Calculated properties

| Formula | Symmetry | Case | Theory | Result |
|---|---|---|---|---|
| WC | P-6m2, no. 187 | Fe diffusion via vacancies, on W's site, paired with a vacancy of W | r2SCAN | Bader charge of Fe (in the lowest state) 0.85 e; magnetic moment of Fe (in the lowest state) 2.14 μB; relaxation volume (in the lowest state) -5.2 Å³; shortest Fe-C distance (in the lowest state) 2.14 Å; shortest Fe-W distance (in the lowest state) 2.78 Å |
| NbSi2 | P6_222, no. 180 | migration of the Fe interstitial | r2SCAN | Bader charge of Fe (in the lowest state) -1.46 e; magnetic moment of Fe (in the lowest state) 1.14 μB; relaxation volume (in the lowest state) 13.7 Å³; shortest Fe-Si distance (in the lowest state) 2.12 Å; shortest Fe-Nb distance (in the lowest state) 2.67 Å |